DFT results

Randomly placed interstitial H atoms in Al3Sc (Pm-3m) (12.0 per 100 lattice sites, begun on the site that a DFT search chose, atoms at rest, averaged over directions) was studied in LDA + Kubo-Greenwood on PBEsol geometries (remark: not checked against measurements; the interstitials may not be on their most stable site; another site could change it twofold or more), where its residual resistivity ρ_0 equals 20.7 μΩ·cm and its residual resistivity per unit defect concentration equals 1.7 μΩ cm per % of sites. Within r2SCAN + Kubo-Greenwood on PBEsol geometries, disorder due to antisite defects in titanium monosilicide (Pnma) (long-range order parameter 0.75, where 1 is ordered and 0 random, atoms at rest, averaged over directions) (remark: not checked against measurements; may be somewhat high, as the method gives the perfect crystal a resistivity too; the host has few or slow carriers, so it may be off severalfold; run without spin, though such a defect may be magnetic; the lattice partly rebuilt itself on relaxing; a cell changed shape, which a film might not allow) is found to have a residual resistivity ρ_0 of 189 μΩ·cm. a-Cu80N20 (melt-quenched, atoms at rest) was studied in LDA + Kubo-Greenwood on PBEsol geometries (remark: the same calculation in r2SCAN missed its lab check on glasses; some light atoms bonded to each other; partly a metal with trapped N2 molecules; its elements have begun to separate, so it may depend on the cell's size; not fully relaxed; a learned potential made the glass), where its residual resistivity equals 205 μΩ·cm. Within PBEsol + Kubo-Greenwood, random vacancies on the N sublattice of tantalum mononitride (Fm-3m) (5.8 per 100 lattice sites, or 12% of the N sites, atoms at rest, averaged over directions) (remark: not checked against measurements; may be somewhat high, as the method gives the perfect crystal a resistivity too; the perfect host distorts too; part may come from the host's own distortion) is found to have a residual resistivity ρ_0 of 89.7 μΩ·cm and a residual resistivity per unit defect concentration of 16 μΩ cm per % of sites. Disorder due to antisite defects in Al3 Os2 (I4/mmm) (long-range order parameter 0.00, where 1 is ordered and 0 random, begun with parallel moments, atoms at rest, averaged over directions, two spin channels in parallel) was studied in r2SCAN + Kubo-Greenwood on PBEsol geometries (remark: not checked against measurements; spin mixing could raise it; the lattice partly rebuilt itself on relaxing; a cell changed shape, which a film might not allow; this functional tends to overestimate metals' moments), where its residual resistivity ρ_0 equals 299 μΩ·cm. a-LuSi (melt-quenched, atoms at rest) was studied in r2SCAN + Kubo-Greenwood on PBEsol geometries (remark: this method missed its lab check on glasses; a learned potential made the glass), where its residual resistivity equals 271 μΩ·cm. Within r2SCAN + Kubo-Greenwood on PBEsol geometries, randomly placed Si atoms on Mo sites in MoSi2 (I4/mmm) (5.8 per 100 lattice sites, or 17% of the Mo sites, atoms at rest, averaged over directions) (remark: not checked against measurements; the true value may be far higher, owing to localization; the host has few or slow carriers, so it may be off severalfold) is found to have a residual resistivity ρ_0 of 341 μΩ·cm and a residual resistivity per unit defect concentration of 59 μΩ cm per % of sites. Rhenium atoms randomly occupying aluminum lattice sites in Al6 Re1 (Cmcm) (6.1 per 100 lattice sites, or 7% of the Al sites, atoms at rest, averaged over directions) was studied in r2SCAN + Kubo-Greenwood on PBEsol geometries (remark: not checked against measurements; the perfect host distorts too; many defects may have changed form on relaxing), where its residual resistivity ρ_0 equals 269 μΩ·cm and its residual resistivity per unit defect concentration equals 44 μΩ cm per % of sites. Disorder due to antisite defects in ruthenium aluminide (Pm-3m) (long-range order parameter 0.75, where 1 is ordered and 0 random, atoms at rest, averaged over directions) was studied in LDA + Kubo-Greenwood on PBEsol geometries (remark: not checked against measurements; run without spin, though such a defect may be magnetic), where its residual resistivity ρ_0 equals 157 μΩ·cm. Within LDA + Kubo-Greenwood on PBEsol geometries, randomly placed interstitial O atoms in Ta (Im-3m) (12.0 per 100 lattice sites, atoms at rest, averaged over directions) (remark: not checked against measurements) is found to have a residual resistivity ρ_0 of 63.3 μΩ·cm and a residual resistivity per unit defect concentration of 5.3 μΩ cm per % of sites. Aluminum atoms randomly occupying molybdenum lattice sites in dimolybdenum nitride (I41/amd) (6.2 per 100 lattice sites, or 9% of the Mo sites, atoms at rest, averaged over directions) was studied in PBEsol + Kubo-Greenwood (remark: not checked against measurements; the perfect host distorts too; even the perfect host changes shape in PBEsol, so it may not keep this structure), where its residual resistivity ρ_0 equals 99.9 μΩ·cm and its residual resistivity per unit defect concentration equals 16 μΩ cm per % of sites. Within r2SCAN + Kubo-Greenwood on PBEsol geometries, random vacancies on the Zr sublattice of zirconium trialuminide (I4/mmm) (D023 structure, 2.9 per 100 lattice sites, or 12% of the Zr sites, atoms at rest, averaged over directions) (remark: not checked against measurements) is found to have a residual resistivity ρ_0 of 101 μΩ·cm and a residual resistivity per unit defect concentration of 35 μΩ cm per % of sites.